DFT results

r²SCAN run on TlNiSe (space group C2/m, No. 12) finished: first-shell ⟨d⟩ at the Ni site = 2.331 Å
r²SCAN run on wilkmanite (trinickel tetraselenide) (space group C2/m, No. 12) finished: first-shell ⟨d⟩ at the Ni site = 2.495 Å
r²SCAN run on Y4Ni4Ga (space group C2/m) finished: first-shell ⟨d⟩ at the Ni site = 2.721 Å
r²SCAN run on SnNi (space group C2/m, No. 12) finished: first-shell ⟨d⟩ at the Ni site = 2.694 Å
r²SCAN run on Ni2Sr2CP2 (space group C2/m, No. 12) finished: first-shell ⟨d⟩ at the Ni site = 1.760 Å
r²SCAN run on Mo2WNi3AlGe2 (space group Pm) finished: first-shell ⟨d⟩ at the Ni site = 2.613 Å